Within HSE06 on r2SCAN geometries, an O atom (bonded to 1 In, 1 Ga and 1 Zn; 3.11 Å from the defect) at interstitial H (charge -1; as H on metal; nearest metals Zn at 1.7 Å, Ga at 1.7 Å, Zn at 2.7 Å, Ga at 3.2 Å and Ga at 3.2 Å) in non-crystalline InGaZnO4 (remark: such values missed their lab check; a learned potential made the glass; usually not the lowest form at this charge) is found to have a ¹⁷O quadrupolar coupling constant C_Q of 5.22 MHz.